Pd2Ge3 (space group Pnma), (100) face, 8.4 Å slab by r²SCAN => mean distance to the nearest neighbour 2.483 Å, distance between the film's outermost nuclei 7.746 Å, shortest distance between two atoms 2.430 Å
La2Pd6Al, (10-10) film, about 10 Å thick (on the ordered crystal's own axes), with Lu for the outermost La by GGA-PBEsol => mean distance to the nearest neighbour 2.533 Å, height between the outermost atoms 7.861 Å, distance from a replaced site to the nearest atom of the rest of the film 2.714 Å
layered LiRhO2 (space group R-3m), (11-20) face, 6.1 Å slab by r²SCAN => mean distance to the nearest neighbour 1.941 Å, distance between the film's outermost nuclei 4.564 Å, shortest distance between two atoms 1.901 Å
Nb3B2 (space group P4/mbm), (101) face, 5.8 Å slab by r²SCAN => mean distance to the nearest neighbour 2.151 Å, distance between the film's outermost nuclei 5.037 Å, shortest distance between two atoms 1.770 Å
Mn2Fe5Co (space group P3m1), (11-20) face, 6.1 Å slab by GGA-PBEsol (remark: doubtful) => mean distance to the nearest neighbour 2.342 Å, distance between the film's outermost nuclei 4.991 Å, shortest distance between two atoms 2.286 Å
WSi, (101)-oriented film, around 11 angstroms thick, outermost silicon swapped out for aluminum by GGA-PBEsol => mean distance to the nearest neighbour 2.563 Å, height between the outermost atoms 10.37 Å, distance from a replaced site to the nearest atom of the rest of the film 2.613 Å
CuInGa3 (space group P21/m), (100) face, 11.9 Å slab by r²SCAN => mean distance to the nearest neighbour 2.592 Å, distance between the film's outermost nuclei 10.96 Å, shortest distance between two atoms 2.434 Å
Mg3ZnAl (space group C2/m), (001) surface, 8.3 Å film by r²SCAN => mean distance to the nearest neighbour 2.770 Å, distance between the film's outermost nuclei 6.996 Å, shortest distance between two atoms 2.686 Å